Computed values

[r2SCAN] TiPdAu₂ (Pmmn): atomic volume = 16.1 Å3/atom
[r2SCAN] Sr₂GaOsO₆ (Fm3̄m): atomic volume = 12.0 Å3/atom